{"formula": "WSSe", "sg": "P-3m1", "xc": "GGA-PBE", "remark": "doubtful: it includes the strain energy of another functional's geometry", "energy of formation [eV/atom]": -0.66}